Calculated properties

AuBi2Y in P4/mmm, neutral point defect V_{Au}, supercell of 32 atoms / vdW-DF-cx / DOS within ~0.4 eV of EF 0.477 states/eV per atom
Pt3Pd13 in Amm2, neutral Pd vacancy (site 6 of 7), 32-atom cell / HISS / DOS within ~0.4 eV of EF 1.003 states/eV per atom
Au2NbPd6 in Immm / r2SCAN meta-GGA / DOS within ~0.4 eV of EF 0.452 states/eV per atom / NbPd8–NbAu8 mixing energy (I4/mmm endmembers as reference) -84.04 meV atom⁻¹
Ca8As5Se in I-4, neutral C interstitial, 28-atom cell / r2SCAN meta-GGA / DOS within ~0.4 eV of EF 0.180 states/eV per atom
TiPt4Se5Te5 in P3m1, neutral Te vacancy (site 3 of 5), 45-atom cell / r2SCAN meta-GGA / DOS within ~0.4 eV of EF 0.358 states/eV per atom / near-EF spin polarization 8.27 % / largest atomic spin magnetic moment 0.122 μB
Ta2TiFe3As3 in Amm2 / r2SCAN meta-GGA (remark: doubtful: it relaxed to a cell whose proportions differ from the given one's by over 8%) / DOS within ~0.4 eV of EF 0.567 states/eV per atom / near-EF spin polarization 27.74 % / largest atomic spin magnetic moment 2.075 μB / TiFeAs–TaFeAs mixing energy (P-62m endmembers as reference) -34.85 meV atom⁻¹
ordered Zr0.25Ti0.75Fe in P4/mmm, neutral point defect Ti_{Zr}, supercell of 32 atoms / OFR2 (remark: doubtful) / DOS within ~0.4 eV of EF 0.527 states/eV per atom
Ag5Co7Cu2 in P3m1, point defect Cd_{Cu} (site 2 of 2), doped with 25% cadmium / GGA-PBEsol / DOS within ~0.4 eV of EF 0.772 states/eV per atom / near-EF spin polarization -57.00 % / net μ_spin per cell 23.34 μB / largest atomic spin magnetic moment 1.750 μB
Al3Ga2N3P2 in R3m, point defect Ge_{P} (next to 1 Al and 3 Ga), substitution level 1/8 / r²SCAN+SOC / DOS within ~0.4 eV of EF 0.092 states/eV per atom
CaCoSi in P4/nmm, point defect Rh_{Co}, substitution level 1/8 / r²SCAN+rVV10 / DOS within ~0.4 eV of EF 0.546 states/eV per atom
Al4Ca2PdZn3 in P-4m2, neutral point defect V_{Ca}, supercell of 30 atoms / r2SCAN meta-GGA (remark: doubtful) / DOS within ~0.4 eV of EF 0.461 states/eV per atom
Al2Pt5Zn in Cmmm / r²SCAN+rVV10 / DOS within ~0.4 eV of EF 0.194 states/eV per atom
C2Hf3N2Zr in R3m / r2SCAN meta-GGA / DOS within ~0.4 eV of EF 0.220 states/eV per atom
Hf2NbGe in P4/mmm, neutral Ge-on-Hf antisite, 32-atom cell / optB88-vdW / DOS within ~0.4 eV of EF 0.810 states/eV per atom
EuMg2Sb2 in P-3m1, As substituting for Sb, 25% As / PBEsol+SOC / DOS within ~0.4 eV of EF 1.103 states/eV per atom / net μ_spin per cell 13.91 μB / largest atomic spin magnetic moment 6.562 μB / maximum absolute site-resolved orbital moment m_orb 0.292 μB
CdGeAs2 in Cm / BEEF-vdW / DOS within ~0.4 eV of EF 0.284 states/eV per atom
Mn3Nb2Pd in P6_3/mmc, point defect Ag_{Pd}, substitution level 1/6 / DFT-LDA (remark: doubtful: the average over energy may be far from the value at the Fermi level itself, and can even change the other way) / DOS within ~0.4 eV of EF 1.010 states/eV per atom
AlGa2Hf2 in Fdd2, neutral point defect Ga_{Al}, supercell of 30 atoms / GGA-PBEsol / DOS within ~0.4 eV of EF 0.490 states/eV per atom
MAX-phase GaNTi2, point defect Sn_{Ti}, substitution level 1/16 / OFR2 / DOS within ~0.4 eV of EF 0.440 states/eV per atom
W in Pm-3n, Pt substituting for W (12-fold site), 1 in 32 / rVV10 / DOS within ~0.4 eV of EF 0.516 states/eV per atom
MgNi4Sb in F-43m, In substituting for Mg, 1 in 4 / DFT-LDA / DOS within ~0.4 eV of EF 0.980 states/eV per atom
Al5As3BN3 in P3m1, point defect P_{N} (site 1 of 3), substitution level 1/12 / DFT-LDA / DOS within ~0.4 eV of EF 0.102 states/eV per atom
CoLa5Sn in P4/mmm, point defect Au_{Co}, substitution level 1/4 / GGA-PBEsol / DOS within ~0.4 eV of EF 1.186 states/eV per atom
C8MoSi3Ta4 in P3m1, point defect N_{C} (site 4 of 8), substitution level 1/24 / HSE06 hybrid DFT / DOS within ~0.4 eV of EF 0.347 states/eV per atom
AgMgSc4Zn2 in R-3m, point defect Hg_{Ag}, doped with 14.3% mercury / r2SCAN meta-GGA / DOS within ~0.4 eV of EF 0.768 states/eV per atom
Hf5ZrP2As2 in Amm2 / r²SCAN+D3(BJ)+SOC / DOS within ~0.4 eV of EF 0.475 states/eV per atom
Al12V in Im-3, point defect Ge_{Al}, substitution level 1/24 / r²SCAN-L / DOS within ~0.4 eV of EF 0.477 states/eV per atom
C3GeSi3Sn in Pm, neutral point defect V_{Ge}, supercell of 32 atoms / MS-PBEl / DOS within ~0.4 eV of EF 0.089 states/eV per atom
NbRu6Ta2Ti3 in P-3m1, point defect W_{Ta}, substitution level 1/8 / r2SCAN meta-GGA / DOS within ~0.4 eV of EF 1.023 states/eV per atom
hcp Ag in P63/mmc, Pb substituting for Ag, 1 in 36 / GAM / DOS within ~0.4 eV of EF 0.256 states/eV per atom
La12Pd25PtZn8 in Pm-3m / HSE06 hybrid DFT / DOS within ~0.4 eV of EF 0.324 states/eV per atom
HfPd2PtTe8 in P3m1, neutral point defect V_{Te} (site 7 of 8), supercell of 36 atoms / r2SCAN meta-GGA / DOS within ~0.4 eV of EF 0.428 states/eV per atom